DFT results

Sr₂TiTaO₆ in P4/mmm; r2SCAN; volume: 12.6 Å³/atom
Ga5AlSb6 in P3m1, -0.75% biaxial strain in the (11-20) plane; PBEsol (remark: doubtful: the gap is so narrow that the bands may be crossed or inverted); computed smallest direct gap: 0.133 eV
vacancy-ordered double perovskite Cs₂TiCl₆; r2SCAN; bulk modulus: 12 GPa
cubic perovskite RbPbCl3 in Pm-3m, at 1 GPa; PBE; computed smallest direct gap: 2.025 eV
SiPI in Ima2; PET-MAD-S 1.6+D3(BJ) (machine-learned potential) (remark: doubtful: it relaxed to a cell whose proportions differ from the given one's by over 8%; without LO-TO splitting); highest zone-center phonon: 597 cm-1
GeSi₃O₈ in P3, -1.5% biaxial strain in the (0001) plane, other dimensions held; rigid-ion Morse (force field); energy relative to the unstrained cell: 3.491 meV/atom; mean in-plane stress, positive in tension: -1.737 GPa
WMoSe₄ in P-6m2; r2SCAN+rVV10; volume: 20.8 Å³/atom
PbFe2ZrO6 in R3; PW91; magnetic moment: 0.00 μB/atom